{"formula": "amorphous 4:1:1 indium-gallium-zinc oxide", "case": "O atom (neighbours In at 2.04 Å (which has 4 O), In at 2.07 Å (5 O), In at 2.15 Å (5 O); 2.82 Å from the defect) at interstitial H (charge -1; as H on metal; nearest metals Zn at 1.7 Å, In at 1.8 Å, Ga at 2.8 Å, In at 3.3 Å and In at 3.4 Å)", "xc": "r2SCAN", "remark": "such values missed their lab check; a learned potential made the glass; usually not the lowest form at this charge", "¹⁷O quadrupole coupling C_Q (eQV_zz/h) [MHz]": 5.18, "EFG asymmetry parameter η": 0.43}
{"formula": "amorphous In2O3", "case": "O atom (bonded to 4 In at 2.07 to 2.49 Å), quenched sample no. 5, free of defects", "xc": "r2SCAN", "remark": "such values missed their lab check; a learned potential made the glass", "¹⁷O quadrupole coupling C_Q (eQV_zz/h) [MHz]": -1.31, "EFG asymmetry parameter η": 0.73}
{"formula": "amorphous 1:4:1 indium-gallium-zinc oxide", "case": "O atom (bonded to 2 In and 2 Ga; to 2 In and 1 Ga without the defect; 3.20 Å from the defect) at interstitial H (charge -1; as H on metal; nearest metals Ga at 1.8 Å, In at 1.9 Å, Ga at 2.2 Å, Ga at 3.2 Å and Ga at 3.3 Å)", "xc": "r2SCAN", "remark": "such values missed their lab check; a learned potential made the glass; usually not the lowest form at this charge; includes a lasting rearrangement of the glass", "¹⁷O quadrupole coupling C_Q (eQV_zz/h) [MHz]": 2.69, "EFG asymmetry parameter η": 0.33}
{"formula": "a-InZnO (In:Zn = 5:1)", "case": "O atom (bonded to 3 In and 1 Zn; 3.47 Å from the defect) at two interstitial H from a split H2 (charge 0; as one H on metal and a hydroxyl; the metals nearest to either H are In at 1.8 Å, Zn at 2.3 Å, Zn at 2.4 Å, In at 2.8 Å and In at 2.8 Å)", "xc": "LAK on r²SCAN geometries", "remark": "such values missed their lab check; a learned potential made the glass; the sign means little, as η is near 1", "¹⁷O quadrupole coupling C_Q (eQV_zz/h) [MHz]": -1.28}
{"formula": "a-GaZnO (Ga:Zn = 2:1)", "case": "O atom (bonded to 1 Ga and 2 Zn; 2.53 Å from the defect) at an O vacancy with one H 2.5 Å away (charge -1; as H on metal; the missing O was bonded to 2 Ga and 2 Zn; the metals nearest to the vacant site are Zn at 1.6 Å, Ga at 2.1 Å, Ga at 2.2 Å, Zn at 2.4 Å and Ga at 3.6 Å)", "xc": "r2SCAN", "remark": "such values missed their lab check; a learned potential made the glass; metals trap two of the electrons", "¹⁷O quadrupole coupling C_Q (eQV_zz/h) [MHz]": 5.23, "EFG asymmetry parameter η": 0.85}
{"formula": "amorphous 2:1:3 indium-gallium-zinc oxide", "case": "O atom (bonded to 2 In, 1 Ga and 1 Zn; to 1 In, 1 Ga and 1 Zn without the defect; 3.89 Å from the defect) at interstitial H (charge -1; as a hydroxyl; nearest metals Zn at 2.4 Å, Zn at 2.5 Å, Ga at 2.5 Å, In at 2.8 Å and Ga at 3.0 Å)", "xc": "r2SCAN", "remark": "such values missed their lab check; a learned potential made the glass; metals trap two of the electrons, and in HSE06 such forms are almost never as stable as charge +1; includes a lasting rearrangement of the glass", "¹⁷O quadrupole coupling C_Q (eQV_zz/h) [MHz]": 2.44, "EFG asymmetry parameter η": 0.08}
{"formula": "a-InZnO (In:Zn = 1:2)", "case": "O atom (bonded to 1 In and 3 Zn; 4.00 Å from the defect) at interstitial H (charge +1; as a hydroxyl; nearest metals Zn at 2.3 Å, Zn at 2.4 Å, Zn at 2.5 Å, In at 2.6 Å and Zn at 2.7 Å)", "xc": "HSE06 on r²SCAN geometries", "remark": "such values missed their lab check; a learned potential made the glass; includes a lasting rearrangement of the glass", "¹⁷O quadrupole coupling C_Q (eQV_zz/h) [MHz]": 0.87}
{"formula": "amorphous 3:1:1 indium-gallium-zinc oxide", "case": "O atom (bonded to 4 In; 2.63 Å from the defect) at an O vacancy holding two H (charge +2; as one H on metal and a hydroxyl; the missing O was bonded to 2 In and 1 Ga; nearest metals Ga at 1.7 Å, In at 2.3 Å, In at 2.9 Å, In at 3.3 Å and Zn at 3.4 Å)", "xc": "HSE06 on r²SCAN geometries", "remark": "such values missed their lab check; a learned potential made the glass; includes a lasting rearrangement of the glass; the sign means little, as η is near 1", "¹⁷O quadrupole coupling C_Q (eQV_zz/h) [MHz]": 2.06}
{"formula": "a-GaZnO (Ga:Zn = 1:5)", "case": "O atom (bonded to 4 Zn; 3.16 Å from the defect) at an O vacancy (charge 0; the missing O was bonded to 5 Zn; nearest metals Zn at 1.9 Å, Zn at 2.0 Å, Zn at 2.1 Å, Zn at 2.4 Å and Zn at 2.6 Å)", "xc": "HSE06 on r²SCAN geometries", "remark": "such values missed their lab check; a learned potential made the glass", "¹⁷O quadrupole coupling C_Q (eQV_zz/h) [MHz]": -2.98}
{"formula": "amorphous 3:2:1 indium-gallium-zinc oxide", "case": "O atom (bonded to 3 In and 1 Zn; 2.92 Å from the defect) at interstitial H (charge +1; as a hydroxyl; nearest metals In at 2.4 Å, In at 2.6 Å, Ga at 3.0 Å, In at 3.1 Å and In at 3.3 Å)", "xc": "HSE06 on r²SCAN geometries", "remark": "such values missed their lab check; a learned potential made the glass", "¹⁷O quadrupole coupling C_Q (eQV_zz/h) [MHz]": 1.88}
{"formula": "a-InGaO (In:Ga = 3:1)", "case": "O atom (bonded to 3 In at 2.09 to 2.23 Å), quenched sample no. 5, free of defects", "xc": "HSE06 on r²SCAN geometries", "remark": "such values missed their lab check; a learned potential made the glass", "¹⁷O quadrupole coupling C_Q (eQV_zz/h) [MHz]": 1.91}
{"formula": "amorphous In-Ga-Zn oxide (In:Ga:Zn = 2:3:1)", "case": "O atom (bonded to 2 In, 1 Ga and 1 Zn; 3.56 Å from the defect) at an O vacancy with one H 3.4 Å away (charge -1; as H on metal; the missing O was bonded to 2 In, 1 Ga and 1 Zn; the metals nearest to the vacant site are In at 1.5 Å, In at 1.8 Å, In at 2.6 Å, In at 2.8 Å and Ga at 3.4 Å)", "xc": "LAK on r²SCAN geometries", "remark": "such values missed their lab check; a learned potential made the glass; metals trap two of the electrons, and in HSE06 such forms are almost never as stable as charge +1", "¹⁷O quadrupole coupling C_Q (eQV_zz/h) [MHz]": 3.14}